compound  symmetry  case  functional  remark  result  expt.
TaRhCoZn  I-4m2  -  optB86b-vdW  -  E<sub>f</sub> -0.39 eV per atom  -
LuPdSi  P6<sub>3</sub>/mmc  -  r²SCAN  -  E<sub>f</sub> -0.95 eV per atom  -
ordered AlP<sub>0.8</sub>Sb<sub>0.2</sub>  Imm2  -  PET-MAD-S 1.6 (machine-learned potential)  -  lowest optical-branch frequency at the BZ center (negative for an imaginary mode) 73.94 1/cm; mean κ<sub>lat</sub> (T = 300 K) 29.33 W/m-K; isotopically pure lattice thermal conductivity κ<sub>pure</sub> at 300 K, averaged over x, y and z 29.59 W/m-K  -
Hf<sub>2</sub>SnPtS<sub>8</sub>  P3m1  -  HSE  -  calculated band-gap energy 1.54 eV  -
NaMgLaAg  F-43m  -  HSE  -  calculated band-gap energy 0.00 eV  -
AgZnPO<sub>4</sub> (silver zinc phosphate)  I-4  biaxial ε<sub>∥</sub> = -0.8%, (001) plane  HSE  -  calculated band-gap energy 3.81 eV  -
Ga<sub>2</sub>AlSb<sub>3</sub>  I-4m2  +2.4% uniaxial deformation along [100]  PBEsol+D3  -  calculated E<sub>g</sub> (direct) 0.231 eV  -
In2NAs  P-4m2  -  PBEsol+SOC  -  electronic density of states near the Fermi level (within about 0.2 eV) 0.173 states/eV per atom; Fermi velocity averaged over the Fermi surface 2.687 10⁵ m/s  -
Zr2InN  R-3m  -  HSE  -  volume per atom 17.3 Å3/atom  -
RuSi2  I4/mcm  on the lattice of CoSi2  HSE  -  electronic density of states near the Fermi level (within about 0.2 eV) 0.417 states/eV per atom  -
LiZn<sub>3</sub>  P6<sub>3</sub>/mmc  -  r²SCAN  -  e-ph resistivity at 300 K (I ∥ ab) 6.734 uOhm cm; c-axis resistivity due to electron-phonon scattering at 300 K 6.798 uOhm cm; electron-phonon mass enhancement parameter λ 0.367; average distance an electron travels between collisions at 300 K 15.78 nm  -
ordered InP<sub>0.2</sub>As<sub>0.8</sub>  I-4  -  PET-OMAD-S (machine-learned potential)  -  K<sub>0</sub> 55 GPa  -
GaSe (gallium selenide)  P6<sub>3</sub>/mmc  -  rev-vdW-DF2  -  E<sub>f</sub> -0.31 eV per atom  GaSe (phase not stated): formation enthalpy = -146.4 kJ/mol (298 K)
Mg2PtAg  P4/mmm  -  GGA-PBEsol  doubtful  electronic density of states near the Fermi level (within about 0.2 eV) 0.317 states/eV per atom  -
Na<sub>2</sub>AgAuSe<sub>2</sub>  P-6m2  -  PET-OMat-S (machine-learned potential)  -  volume per atom 23.7 Å3/atom  -
Ni10SiGe  P-1  -  GGA-PBEsol  -  crystal density 9.021 g/cc; mean distance to the closest neighbouring atom 2.427 Å; cell length a 4.220 Å; lattice parameter b 5.541 Å; unit-cell parameter c 6.040 Å; mean bond length at the Si site for 12-fold coordination 2.450 Å  -
Sc<sub>2</sub>YAl<sub>3</sub>N<sub>6</sub>  P3m1  -  PET-MAD-S 1.6 (machine-learned potential)  -  volume per atom 10.3 Å3/atom  -
MgY<sub>2</sub>Ag  Fm-3m  -  LDA  -  electronic density of states near the Fermi level (within about 0.2 eV) 1.166 states/eV per atom; Fermi velocity averaged over the Fermi surface 2.555 10⁵ m/s; G<sub>Hill</sub> 24.75 GPa; Hill Young's modulus E<sub>H</sub> 65.64 GPa; elastic constant C<sub>11</sub> 81.38 GPa; elastic constant C<sub>12</sub> 53.72 GPa  -
Zn3Al2S5Se  R3  -1% biaxial strain in the (0001) plane  LDA  -  calculated E<sub>g</sub> (direct) 2.232 eV  -
In<sub>4</sub>AlP<sub>4</sub>As  Imm2  -  PET-OMAD-S (machine-learned potential)  -  K<sub>0</sub> 64 GPa  -
LuAsS2  Cm  -  GGA-PBEsol  without LO-TO splitting  top zone-centre optical mode 360 1/cm  -
Si<sub>6</sub>Sn<sub>2</sub>CGe<sub>3</sub>  Fmm2  -  MACE-MPA-0 (machine-learned potential)  -  polycrystalline shear wave velocity 2.216 km/s; Debye temperature from elastic constants 264.4 K  -
Ga<sub>2</sub>AlP<sub>3</sub>  I-4m2  biaxial ε<sub>∥</sub> = +2%, (001) plane  GFN1-xTB (tight binding)  -  volume per atom 22.5 Å3/atom  -
KRbPdO<sub>2</sub>  C2/m  -  SevenNet-l3i5+D3(BJ) (machine-learned potential)  -  E<sub>f</sub> -1.06 eV per atom  -
Ru<sub>3</sub>Pd<sub>3</sub>Ge<sub>2</sub>Si  P-6  -  GGA-PBEsol  -  E<sub>f</sub> -0.25 eV per atom  -
LiCu3  R-3m  -  WC  -  electronic density of states near the Fermi level (within about 0.4 eV) 0.285 states/eV per atom  -
ZrLiAg  P4/nmm  -  HSE  without LO-TO splitting  top zone-centre optical mode 346 1/cm  -
half-Heusler HfPdSn  F-43m  biaxial ε<sub>∥</sub> = -1.2%, (111) plane  HSE  -  calculated band-gap energy 0.55 eV  -
NiAuSn2  P-3m1  -  r²SCAN+rVV10  -  product of resistivity and electron mean free path in the ab plane 9.170 10⁻¹⁶ Ω m²; product of resistivity and electron mean free path along the c direction 13.96 10⁻¹⁶ Ω m²  -
MoZnInF<sub>6</sub>  P312  -  PET-OMat-S (machine-learned potential)  -  elastic constant C<sub>44</sub> 7.85 GPa; Poisson's ratio (Voigt–Reuss–Hill average) 0.359; isotropic aggregate V<sub>P</sub> 3.374 km/s; polycrystalline shear wave velocity 1.583 km/s; Debye temperature from elastic constants 202.5 K  -
HfS<sub>3</sub> (hafnium trisulfide)  P2<sub>1</sub>/m  -  r²SCAN+D3(BJ)  -  lowest optical-branch frequency at the BZ center (negative for an imaginary mode) 73.18 1/cm  -
HfPtPdAu  I-4m2  -  GGA-PBEsol  -  elastic constant C<sub>13</sub> 169.8 GPa; elastic constant C<sub>33</sub> 313.0 GPa; elastic constant C<sub>44</sub> 108.2 GPa; Poisson's ratio (Voigt–Reuss–Hill average) 0.320; isotropic aggregate V<sub>P</sub> 4.364 km/s; polycrystalline shear wave velocity 2.247 km/s  -